DFT results

With HSE06, we obtain for CoNi2Pt2 [I4mm, no. 107] a theoretical Eg of 0.00 eV.
Calculations on Bi2Pb3Se6 [R-3m, no. 166] with DD-r²SCANH yield a theoretical Eg of 0.94 eV.
Calculations on Hg5SSeTe3 [R3m, no. 160] (ε_[0001] = -2%, uniaxial) with PBEsol yield a lowest zone-centre optic mode frequency (negative when imaginary) of 13.06 1/cm.
With PET-OMat-S (machine-learned potential), we obtain for Hf3TiGe2 [Fmm2] a formation energy of -0.60 eV atom⁻¹.
With r2SCAN, we obtain for CaCsP [P4/nmm, no. 129] (at 8 gigapascals) an a of 4.741 Å, a unit-cell edge length c of 7.545 Å, a density of 3.994 g/cm³, an average nearest-neighbour interatomic distance of 2.937 Å, a minimum first-shell distance around P of 2.768 Å and a maximum first-shell P–neighbour separation r_max of 2.768 Å.
With r2SCAN, we obtain for Bi2O2S [Pnnm, no. 58] a cell volume per atom of 18.1 Å3/atom.
Calculations on Y6Zn3AlGa2 [Immm] (+2.4% uniaxial strain along [001]) with r2SCAN yield an electronic density of states near the Fermi level (within about 0.4 eV) of 0.567 states/eV per atom, a strain energy per atom of 4.439 meV per atom and a uniaxial stress (+ tensile, − compressive) of 2.608 GPa.
With PBEsol, we obtain for Nb2Sb3Ta [Imm2, no. 44] (at 6 gigapascals) a cell volume per atom of 19.9 Å3/atom.
With PET-MAD-S 1.6+D3(BJ) (machine-learned potential), we obtain for Sn3SeS5 [P3m1] (-0.75% biaxial strain in the (0001) plane) a cell volume per atom of 23.2 Å3/atom.
Calculations on As2Gd6PSb3 [C2/m, no. 12] with PBEsol yield a bulk modulus K of 70 GPa.
Calculations on GeSe2 [R-3m, no. 166] with r²SCAN+D3(BJ) (remark: doubtful: it relaxed to a cell whose proportions differ from the given one's by over 8%) yield a lowest zone-centre optic mode frequency (negative when imaginary) of 99.10 1/cm.
Calculations on Al5As6In [P-31m, no. 162] (ε_[1-100] = -1%, uniaxial) with r2SCAN yield a cell volume per atom of 18.9 Å3/atom.
Calculations on FeNbTi2V2 [C2/m, no. 12] with MS1 yield a cell volume per atom of 15.0 Å3/atom.
Calculations on Ni3Ti5 [P4/mmm, no. 123] with PET-OMat-S (machine-learned potential) yield a bulk modulus K of 136 GPa.
With r²SCAN+D3(BJ)-ATM, we obtain for In5GaS8 [I-4] (+1% uniaxial strain along [110]) an electronic density of states near the Fermi level (within about 0.4 eV) of 0.244 states/eV per atom, a strain energy per atom of 0.510 meV per atom and a uniaxial stress (+ tensile, − compressive) of 0.690 GPa.
With PBEsol, we obtain for MgS4Se4Zn7 [P3m1, no. 156] a formation energy of -0.79 eV atom⁻¹.